At the a learned potential, harmonic, on a structure that the potential relaxed and DFT didn't level, thallium strontium fluoride (TlSrF3) (P4/nmm) shows a MLIP-predicted lowest ω_opt(Γ) (< 0 if imaginary) of 39 cm-1, an ω_max(Γ) (MLIP, no LO-TO splitting) of 363 cm-1, a minimum phonon frequency over cell-doubling q-points with a machine-learned interatomic potential (negative values denote imaginary frequencies) of 18 cm-1, a frequency of the most unstable phonon mode with a machine-learned interatomic potential (negative, or 0 if all modes are stable) of 0 cm-1, a maximum phonon frequency (machine-learning potential) of 376 cm-1 and an average vibrational frequency calculated with a machine-learned force field of 185 cm-1.
At the a learned potential, harmonic, on a structure that the potential relaxed and DFT didn't level, GdNiOsH6 (F-43m) (element: H) shows a MLIP-predicted lowest ω_opt(Γ) (< 0 if imaginary) of -218 cm-1, an ω_max(Γ) (MLIP, no LO-TO splitting) of 2013 cm-1, a minimum phonon frequency over cell-doubling q-points with a machine-learned interatomic potential (negative values denote imaginary frequencies) of -203 cm-1, a frequency of the most unstable phonon mode with a machine-learned interatomic potential (negative, or 0 if all modes are stable) of -218 cm-1 and a maximum phonon frequency (machine-learning potential) of 2013 cm-1.
According to a learned potential, harmonic, on a structure that the potential relaxed and DFT didn't, Hf2PdGe2 (I4/mmm) (element: Ge) has a MLIP-predicted lowest ω_opt(Γ) (< 0 if imaginary) of 71 cm-1, an ω_max(Γ) (MLIP, no LO-TO splitting) of 265 cm-1, a minimum phonon frequency over cell-doubling q-points with a machine-learned interatomic potential (negative values denote imaginary frequencies) of 19 cm-1, a frequency of the most unstable phonon mode with a machine-learned interatomic potential (negative, or 0 if all modes are stable) of 0 cm-1, a maximum phonon frequency (machine-learning potential) of 302 cm-1 and an average vibrational frequency calculated with a machine-learned force field of 131 cm-1.
According to PET-MAD, harmonic (on a structure that the potential relaxed and DFT didn't), rubidium thallium bismuth telluride (RbTl4BiTe2) (P4/mmm) (element: Rb) has a MLIP-predicted lowest ω_opt(Γ) (< 0 if imaginary) of 13 cm-1, an ω_max(Γ) (MLIP, no LO-TO splitting) of 105 cm-1, a minimum phonon frequency over cell-doubling q-points with a machine-learned interatomic potential (negative values denote imaginary frequencies) of -4 cm-1, a frequency of the most unstable phonon mode with a machine-learned interatomic potential (negative, or 0 if all modes are stable) of -11 cm-1 and a maximum phonon frequency (machine-learning potential) of 105 cm-1.